DFT results

| crystal | symmetry | theory | remark | MgPb3S3Se–ZnPb3S3Se mixing energy (Amm2 endmembers as reference) [meV per atom] |
|---|---|---|---|---|
| MgZnPb6S6Se2 | No. 44 | DFT-r2SCAN | doubtful: the cell and its end members may not have kept one structure | 0.385 |